{"compound": "Nb₂TaTi₈", "space_group": "C2/m", "method": "r2SCAN", "D(E_F) [per eV per atom]": 1.19}
{"compound": "Al₄MgY", "space_group": "P3̄m1", "method": "r2SCAN", "D(E_F) [per eV per atom]": 0.40}
{"compound": "CuZrSiAs", "space_group": "P4/nmm", "method": "r2SCAN", "D(E_F) [per eV per atom]": 0.15}
{"compound": "Al₄Au₂La", "space_group": "Pnma", "method": "r2SCAN", "D(E_F) [per eV per atom]": 0.24}
{"compound": "Pd6CuZn2", "space_group": "Fmmm", "method": "r2SCAN", "D(E_F) [per eV per atom]": 0.39}
{"compound": "Y₅CaN₆", "space_group": "C2/m", "method": "r2SCAN", "D(E_F) [per eV per atom]": 0.52}
{"compound": "Sc2NiIrIn4", "space_group": "Amm2", "method": "r2SCAN", "D(E_F) [per eV per atom]": 0.53}
{"compound": "Ag₃K₂F₈", "space_group": "P4/mmm", "method": "r2SCAN", "D(E_F) [per eV per atom]": 0.25}
{"compound": "AlFeIr₂", "space_group": "P4/mmm", "method": "r2SCAN", "D(E_F) [per eV per atom]": 0.27}
{"compound": "La8Sn3Bi3", "space_group": "C2", "method": "r²SCAN+rVV10", "D(E_F) [per eV per atom]": 0.81}
{"compound": "ZnCoMo", "space_group": "I4mm", "method": "r2SCAN", "D(E_F) [per eV per atom]": 0.38}
{"compound": "Ga₂Ag₂MgCa", "space_group": "P3̄m1", "method": "r2SCAN", "D(E_F) [per eV per atom]": 0.37}
{"compound": "GaCuBa₂", "space_group": "P2₁/m", "method": "r2SCAN", "D(E_F) [per eV per atom]": 0.58}
{"compound": "GaTi₆Sb", "space_group": "Amm2", "method": "r2SCAN", "D(E_F) [per eV per atom]": 0.67}
{"compound": "Ga₂Pd₇La₃", "space_group": "I4/mmm", "method": "r2SCAN", "D(E_F) [per eV per atom]": 0.43}
{"compound": "μ-Fe₇Nb₆", "method": "r2SCAN", "D(E_F) [per eV per atom]": 0.80}
{"compound": "Al₃Hf₅C", "space_group": "P6₃/mcm", "method": "r2SCAN", "D(E_F) [per eV per atom]": 0.67}
{"compound": "La5AgPb3", "space_group": "P63/mcm", "method": "r2SCAN", "D(E_F) [per eV per atom]": 0.49}
{"compound": "Pd₂Ni₆N", "space_group": "Fm3̄m", "method": "r2SCAN", "D(E_F) [per eV per atom]": 1.21}
{"compound": "CrTiSi", "space_group": "Pnma", "method": "r2SCAN", "D(E_F) [per eV per atom]": 0.52}
{"compound": "AgIn4Ga5", "space_group": "C2", "method": "r2SCAN", "D(E_F) [per eV per atom]": 0.38}
{"compound": "KAg2Sb2", "space_group": "C2/m", "method": "r²SCAN+rVV10", "D(E_F) [per eV per atom]": 0.29}
{"compound": "CeHg2In3Cl6", "space_group": "C2/m", "method": "r²SCAN+U", "D(E_F) [per eV per atom]": 0.006}
{"compound": "RhSc₃Si₃", "space_group": "C2/m", "method": "r2SCAN", "D(E_F) [per eV per atom]": 0.48}